DFT results

Q: What does r²SCAN give for an H atom (neighbours Ga at 1.59 Å (which has 3 O), Zn at 1.72 Å (4 O); nearest O at 2.29 and 2.48 Å) at an O vacancy with one H 4.0 Å away (charge 0; as H on metal; the missing O was bonded to 1 Ga and 3 Zn; the metals nearest to the vacant site are Zn at 1.6 Å, Zn at 1.7 Å, Zn at 1.8 Å, Zn at 3.5 Å and Zn at 3.5 Å) in amorphous In-Ga-Zn oxide (In:Ga:Zn = 1:3:6) (remark: not checked against measurements; a learned potential made the glass; this form is never the stable one in HSE06)?
A: The ¹H isotropic hyperfine coupling constant is 17.7 MHz, the smallest-magnitude principal value of the ¹H hyperfine tensor is 16.2 MHz, the A_mid(¹H) (hyperfine principal value of intermediate magnitude) is 16.4 MHz and the largest-magnitude principal value of the ¹H hyperfine tensor is 20.3 MHz.